According to r²SCAN, cubic B1 Ir3 Lu1 (Pm-3m) has a theoretical density of 17.50 g/cm3, an atomisation energy per atom of 7.11 eV per atom and a N(EF) of 0.45 per eV per atom.

According to r²SCAN, triclinic B4 F13 Li1 (P1) has a theoretical density of 2.34 g/cm3 and an atomisation energy per atom of 5.14 eV per atom.

At the r²SCAN level, trigonal Be3 Eu2 P2 Si1 (P3m1) shows a theoretical density of 4.92 g/cm3, an energy relative to competing phases of 47 meV atom⁻¹, an atomisation energy per atom of 4.09 eV per atom and a N(EF) of 0.46 per eV per atom.

According to r2SCAN+rVV10, cubic SrF₂ has a theoretical density of 4.36 g/cm3, an energy relative to competing phases of -860 meV atom⁻¹ and an atomisation energy per atom of 5.52 eV per atom. Experiment gives SrF2 (Fm-3m) a density of 4.24 g/cm³ (theoretical full density) and a cohesive energy of 367.1 kcal/mol, or 5.306 eV per atom.

According to r²SCAN, LiEuCl3 (Pnma) has a theoretical density of 3.95 g/cm3, an energy relative to competing phases of 1 meV atom⁻¹ and an atomisation energy per atom of 4.01 eV per atom.

According to GGA-PBE, Tl2HgSnTe4 (I-42m) has a theoretical density of 7.45 g/cm3, an energy relative to competing phases of 6 meV atom⁻¹ and an atomisation energy per atom of 2.36 eV per atom.

According to r2SCAN+rVV10, monoclinic Bi2 Pb1 S4 (C2/m) has a theoretical density of 6.80 g/cm3, an energy relative to competing phases of 23 meV atom⁻¹ and an atomisation energy per atom of 3.42 eV per atom. Measurements on Bi2 Pb1 S4 (galenabismuthite, Pnma) find a density of 7.04 g/cm³ (298 K).

According to GGA-PBE, Sr2MgSb2 (Cmc21) has a theoretical density of 4.25 g/cm3, an energy relative to competing phases of -39 meV atom⁻¹ and an atomisation energy per atom of 2.96 eV per atom.

At the optB86b-vdW level, In2ZrBr6 (Fm-3m) shows a theoretical density of 4.67 g/cm3 and an energy relative to competing phases of 20 meV atom⁻¹.

According to r²SCAN, LaPtAl (P21/c) has a theoretical density of 8.92 g/cm3, an atomisation energy per atom of 5.44 eV per atom and a N(EF) of 0.628 per eV per atom.

At the r²SCAN level, trigonal Fe4 Ni11 S16 (P3m1) shows a theoretical density of 5.06 g/cm3, an energy relative to competing phases of 34 meV atom⁻¹, an atomisation energy per atom of 4.25 eV per atom and a N(EF) of 0.28 per eV per atom.

At the r2SCAN+U level, trigonal Be1 F7 Rb1 Ti1 (P3) shows a theoretical density of 3.06 g/cm3 and an energy relative to competing phases of 33 meV atom⁻¹.